When an O atom (bonded to 2 In and 2 Zn; 2.65 Å from the defect) at an O vacancy holding two H (charge +2; as one H on metal and a hydroxyl; the missing O was bonded to 2 In, 1 Ga and 1 Zn; nearest metals Zn at 2.0 Å, Ga at 2.1 Å, In at 2.6 Å, In at 2.7 Å and Ga at 3.3 Å) in low-density a-InGaZnO₄ model with ρ = 4.75 g·cm⁻³ is calculated with HSE06 on r2SCAN geometries (remark: such values missed their lab check; a learned potential made the glass), the ¹⁷O C_Q is -2.97 MHz.